Computed values

Calculations on CH3C(CH)C(CH2)CH3 on the (10-11) surface of ruthenium with rev-vdW-DF2 yield a minimum bond length from adsorbed-species carbon to surface ruthenium of 2.04 Å, a minimum bond length from adsorbed-species hydrogen to surface ruthenium of 1.98 Å, a maximum C–H bond distance in the adsorbate of 1.15 Å and a length of the longest C-C bond within the adsorbed species of 1.51 Å.